First-principles data

Calculations on AuIn4 (C2/m) ((100) in-plane biaxial strain of +1%) with PET-OMAD-S (machine-learned potential) yield an energy relative to the unstrained cell of 0.639 meV/atom and a mean in-plane stress, positive in tension of 0.405 GPa.
Calculations on Li7BiO6 (R3) (in the unit cell of Li7NbO6) with PBEsol yield a bulk modulus of 113 GPa.
With PBE, we obtain for In3Sb (Pmm2) a density of 6.997 g/cm³, a mean distance to the nearest neighbour of 3.255 Å, a lattice constant a of 3.256 Å, a lattice constant b of 5.560 Å and a mean distance from the In site to its 12 nearest neighbours of 3.405 Å.
With PBE, we obtain for Pb2ZrHfO6 (P4/mmm) an energy of formation of -2.45 eV per atom.
Calculations on BaSrFeBiO6 (F-43m) (at 8 GPa) with optB86b-vdW (remark: not the ground state; doubtful) yield a density of states within about 0.2 eV of the Fermi level of 0.288 states/eV per atom and a spin polarisation near the Fermi level of -81.67 %.
Calculations on Hg2Zn3S4Se (Imm2) (+4.5% shear deformation between [100] and [010]) with PBEsol yield a hole mass (harmonic mean over directions) of 0.160 m_e, an energy relative to the unstrained cell of 2.045 meV/atom and a shear stress of 0.656 GPa.
With AM05, we obtain for Hf2V (P-3m1) (P = 1 GPa) a computed band gap of 0.00 eV.
Calculations on Hf3ZrO8 (I-42m) with PBE (remark: doubtful: it includes the strain energy of another functional's geometry) yield an energy of formation of -3.60 eV per atom.